Computed values

Tb(OH)2Cl in P21/m | r2SCAN | highest polar longitudinal frequency 3742 cm-1